Simulation summary

## ordered Mg0.75Zn0.25O [C2/c]
MACE-MPA-0 (machine-learned potential) results
energy relative to the C2/m order with 42% unlike pairs: -0.174 meV/atom

## ordered Sc0.75In0.25N [C2/c]
PBEsol results
energy relative to the C2/m order with 42% unlike pairs: -0.424 meV/atom